DFT results

- Mg2Hg2ZnCd3S8 (space group Pm): PBE0 (remark: doubtful: it includes the strain energy of another functional's geometry) E$_{mix}$ (ref. MgHgZn$_{2}$S$_{4}$ and MgHgCd$_{2}$S$_{4}$, both R3m) 1.878 meV atom⁻¹